First-principles data

## CsAlSe2 (cesium aluminum selenide) (C2/c, monoclinic), start: r²SCAN
GW (G0W0 from r2SCAN) results
calculated electronic band gap: 4.76 eV

## CsPd2PbSn intermetallic (I4mm, tetragonal)
DFT (PBE) results
net magnetic moment μ: 0.00 μB/atom

## NaLu3C (sodium lutetium carbide) (P-3m1, trigonal)
r2SCAN+rVV10 results
net magnetic moment μ: 0.00 μB/atom

## Zr2CuGa5 (I4/mmm)
r2SCAN meta-GGA results
E_form: -0.51 eV atom⁻¹

## K3RhCl6 (potassium rhodium chloride) (P21/c, monoclinic)
r2SCAN meta-GGA results
mass density: 2.59 g/cm3
E_hull (compound itself excluded from the hull): 23 meV per atom
crystal binding energy relative to isolated atoms: 3.28 eV atom⁻¹

## Si–Si dimer with H3C– on the left atom and –OH on the right under −2% applied strain
VASP (PBE, initial state) results
shift of the oxygen 1s core level: 0.30 eV
ΔE_B(Si 2p) of the left atom: 0.04 eV

## Mg2Pb (Fm-3m)
DFT (PBE) results
E_form: -0.06 eV atom⁻¹
measured: formation enthalpy = -52.72 kJ/mol (antifluorite, 300 K)

## cation-first AlGa3P4/SiGe interface with SiGe under −2% strain
Our DFT code (PBE) results
remark: positive if it keeps its carrier in the second material
valence band offset: 1.22 eV
CBO: 0.140 eV

## orthorhombic calcium zirconium trioxide
r2SCAN+rVV10 results
mass density: 4.65 g/cm3
E_hull (compound itself excluded from the hull): -20 meV per atom
crystal binding energy relative to isolated atoms: 7.00 eV atom⁻¹
measured: density = 4.621 g/cm³ (perovskite type, X-ray cell volume)

## HF with trifluoroacetic acid, 160 °C, 3000 Pa
B3LYP-D3(BJ) saddle energies with OrbMol vibrations in Eyring rates results
remark: the pressure is the additive's, beside 1,000 Pa of HF
ratio of additive-assisted to total nitride etch rate: 0.99
base-10 logarithm of the etch rate of the nitride in nm/min: -0.88
log10 of the selectivity toward nitride: 7.03

## HfO2: monoclinic HfO2 with 1 Ag, 2 N and 1 H added, and 3 O removed, structure fe21e2
r2SCAN meta-GGA results
energy referenced to the starting point: -0.27 eV

## Zr3Cu4Ge4 (zirconium copper germanide) (Immm, orthorhombic), (121)-oriented surface
r2SCAN meta-GGA results
WF: 4.31 eV

## Ru2Rh5Sn intermetallic (P4/mmm, tetragonal)
r2SCAN meta-GGA results
V/N: 14.4 A^3/atom

## Pd2CuSb (palladium copper antimonide) (Fm-3m, cubic)
DFT (PBE) results
E_form: -0.29 eV atom⁻¹

## Ba3InN (Pm-3m)
r2SCAN+rVV10 results
net magnetic moment μ: 0.00 μB/atom

## BaAl2H8 (R-3m)
r2SCAN meta-GGA results
E_b (hydrogenic donor): 123.06 meV
hydrogenic donor radius: 6.6 Å
total (electronic + ionic) dielectric constant ε_0 for screening of a point charge: 9.1

## Mg7Ga4B12 (magnesium gallium boride) (R3m, rhombohedral), spin-unpolarized
r2SCAN meta-GGA results
E_form: -0.12 eV atom⁻¹

## CaMgSn2O6 (R3)
r2SCAN+rVV10 results
net magnetic moment μ: 0.00 μB/atom

## YCu2PbP2 (yttrium copper lead phosphide) (P-3m1, trigonal)
r2SCAN meta-GGA results
mass density: 7.12 g/cm3
crystal binding energy relative to isolated atoms: 4.25 eV atom⁻¹
N(E_F): 0.272 per eV per atom

## Ca dopant in Al15Ga21N36
HSE06 level and multiphonon plus radiative capture, with detailed balance results
temperature of the DLTS peak: 444 K

## zeolitic SiO2 (IZA code STF) under 1 bar at 380 K
PBE-D3(BJ) results
E − E_quartz: 10.8 kJ/mol per T

## Sc2S3-type lutetium sesquiselenide
r2SCAN+rVV10 results
E_form: -2.10 eV atom⁻¹

## Ba2IrPtGa2 (P4mm)
r2SCAN+rVV10 results
mass density: 9.04 g/cm3
E_hull (compound itself excluded from the hull): 98 meV per atom
crystal binding energy relative to isolated atoms: 4.66 eV atom⁻¹
N(E_F): 0.50 per eV per atom

## Mn3Ni4Sb3 (manganese nickel antimonide) (Imm2, orthorhombic), (110)-oriented surface
learned potential, on a structure that it relaxed and DFT didn't results
MLIP adsorption energy of C (MLIP-relaxed structure, no DFT relaxation): 2.08 eV
MLIP adsorption energy of O (MLIP-relaxed structure, no DFT relaxation): -0.46 eV
E_ads(C) − E_ads(O) from an MLIP (MLIP-relaxed structure, no DFT relaxation): 2.54 eV